{"formula": "ordered Ta₀.₂₅Nb₀.₇₅N", "sg": "Pmm2", "xc": "PET-MAD-S 1.6 (machine-learned potential)", "Voigt–Reuss–Hill shear modulus [GPa]": 219.0, "Hill-averaged Young's modulus [GPa]": 525.5}
{"formula": "ordered ZnS₀.₅Se₀.₅", "sg": "R3m", "xc": "HSE06", "computed energy gap [eV]": 2.70}
{"formula": "LiFeN", "sg": "P6₃mc", "case": "uniaxially strained by +0.75% along [0001]", "xc": "vdW-DF-C09", "remark": "without LO-TO splitting", "maximum zone-center phonon frequency (no LO-TO splitting) [1/cm]": 727}
{"formula": "KCr₄Mn₃O₁₂", "sg": "Im3̄", "xc": "PBE+U", "lattice parameter a [Å]": 7.474}
{"formula": "orthorhombic germanium monoselenide", "xc": "rev-vdW-DF2", "heat of formation [eV atom⁻¹]": -0.26, "measured": "formation enthalpy -50.3 kJ/mol (298.15 K, fluorine combustion calorimetry)"}
{"formula": "ordered Ga₀.₈Al₀.₂As₀.₂P₀.₂Sb₀.₆", "sg": "Cm", "case": "uniaxially strained by -1.5% along [001]", "xc": "PBE", "remark": "doubtful: the gap is so narrow that the bands may be inverted", "me* [m0]": 0.03}
{"formula": "Sc₂InN₃", "sg": "Immm", "case": "+2.4% equibiaxial strain in (001), other strain components zero", "xc": "PBEsol", "total (electronic + ionic) dielectric constant": 59.9}
{"formula": "CoNiPAs", "sg": "Pmm2", "xc": "WC", "DOS near EF (about ±0.2 eV) [states/eV per atom]": 0.599}